Q: What does r2SCAN meta-GGA give for Hf6FeSn2 in P-62m?
A: The atomic volume is 20.7 Å3/atom.

Task: estimate the r2SCAN meta-GGA result for CsK2NbO4 in I-42m.
Answer: atomic volume 21.5 Å3/atom

Q: What does r2SCAN meta-GGA give for CsPd2Hg in R-3m?
A: The atomic volume is 29.9 Å3/atom.

Q: What does r2SCAN meta-GGA give for Sc6O5N in C2/m?
A: The atomic volume is 11.1 Å3/atom.